Au2SnSe2S [#36] by HSE06+D3 => net magnetic moment μ 0.00 Bohr magnetons per atom
Co21Ge2B6 [Fm-3m] by a learned potential, on slabs that it relaxed and DFT didn't => ⟨γ⟩_Wulff (MLIP-relaxed slabs, not DFT-relaxed) 2.78 J/m^2, percentage area of the dominant form in the equilibrium habit, from slabs optimised with a machine-learned interatomic potential and not DFT 28 %, equilibrium crystal shape (ECS) flatness (slabs relaxed by ML potential, not DFT) 1, elongation of the Wulff construction from slabs optimized with a machine learning interatomic potential but not with DFT 1, Wulff shape sphericity (MLIP-relaxed slabs, no DFT relaxation) 0.97